First-principles data

- amorphous InGaZnO4 (cooled at 3 K/ps), metal with a share of the trapped electrons at an O vacancy holding one H (charge -1; with two electrons trapped on metals): HSE06 ΔSCF on r²SCAN geometries (remark: not checked against measurements; a learned potential made the glass; most sites may ionize in a larger cell; some sites include a lasting rearrangement of the glass; most sites are probably less stable than at charge +1) 1-sigma scatter of the Ga 2p core-electron binding energy shift (ΔCEBE) across 14 sites where the atom concerned is gallium 0.23 eV
- non-crystalline In–Ga–Zn oxide with [In]:[Ga]:[Zn] = 2:1:2, nearest metal to an H on metal at an O vacancy holding one H (charge +1): LAK ΔSCF on r²SCAN geometries (remark: not checked against measurements; a learned potential made the glass) 1-sigma scatter of the Ga 2p core-electron binding energy shift (ΔCEBE) across 6 sites where the atom concerned is gallium 0.12 eV